Simulation summary

formula, symmetry, theory, mean distance from the Rb site to its 5 nearest neighbours [Å]
monoclinic CsRbH4N2, Pm, PBEsol, 2.988